Calculated properties

Na₂SrTiO₄ (I-4, No. 82) | r2SCANh | formation energy from the elements -2.68 eV/atom
In2BiPo2 (P-3m1) | r2SCAN+rVV10 | crystallographic density D_x 7.45 g/cc | formation energy with respect to competing phases 20 meV per atom | cohesive energy E_c 2.76 eV/atom | Fermi-level density of states 0.01 per eV per atom